First-principles data

At the PET-MAD-S 1.6 (machine-learned potential) level, N2TaTi (space group P-6m2) shows a V/N of 10.0 Å³/atom. According to MACE-MPA-0 (machine-learned potential), CoNiSSe (space group P-6m2) (m/n superlattice, m = 2, n = 2) has a V/N of 14.1 Å³/atom.